Computed values

pristine am-Al2O3 surface, C atom (bonded to 3 H and Si; one of 3 alike) of intact adsorbed SiMe3Cl, θ = 0.90 nm⁻² / r²SCAN+rVV10 (remark: one small patch, and a learned potential made the glass; at best metastable, as a reacted form is lower) / length of the C–H bond: 1.09 Å / length of the C–Si bond: 1.85 Å / height z (z = 0 at the top heavy atom of the adsorbate-free surface): 2.8 Å